Calculated properties

[r²SCAN on HSE06 geometries] zinc-blende gallium(III) arsenide (space group F-43m, cubic), complex formed by zinc on the gallium site and a vacancy on the arsenic sublattice, charge -1, spin 1/2, about Cs symmetry, nucleus: As with 4 Ga at 2.44 to 2.49 Å, 2.49 Å from the atom with the most spin, mean of 2 alike (remark: this charge is never the stable one; the isotropic part lacks core polarization; in a test radical the isotropic part was over 25% off the all-electron value): ⁷⁵As isotropic hyperfine coupling constant a_iso = 129 MHz, axial hyperfine interaction parameter b for ⁷⁵As (where A∥ = a + 2b) = 17.3 MHz